First-principles data

## PdCo2Fe3 (#123)
GGA-PBE results
volume: 12.3 Å³ per atom

## AlGa5In2N8 (#6), point defect Ga_i⁰, 32-atom supercell
GGA-PBE results
largest shift of a host atom: 0.870 Å

## Sr3BaHF7 (Amm2)
GGA-PBEsol results
energy of formation: -3.48 eV per atom

## α-V2O5 (Pmmn), (010) surface, 17.3 Å film
GGA-PBEsol results
electron affinity: 5.67 eV
expt.: V2O5 (Pmmn): electron affinity = 6.46 eV

## Ge7Si5 (#1), point defect V_Ge⁰ (site 7 of 7), 24-atom supercell
GGA-PBE results
mean outward shift of the defect site's first shell of neighbours: -0.164 Å
largest shift of a host atom: 0.313 Å

## BiSb5Te9 (#8), two-dimensional crystal, thickness 1 layer
PBE+D3(BJ) results
ionization potential: 4.97 eV

## WMoGe2Si2 (P4mm), Ga substituting for Ge (next to 1 Mo, 5 Si and 4 W), 12.5% Ga
rev-vdW-DF2 results
density of states within about 0.4 eV of the Fermi level: 0.209 states/eV per atom

## TaTiSi4 (#38)
PET-OMat-S (machine-learned potential) results
energy of formation: -0.44 eV per atom